Computed values

According to hybrid DFT (HSE06), ZrTa3Pt2Ge4 (Cm) (remark: doubtful: the cell and its end members may not have kept one structure) has a mixing energy relative to Zr₂PtGe₂ and Ta₂PtGe₂ in the C2/m structure of 13.82 meV/atom.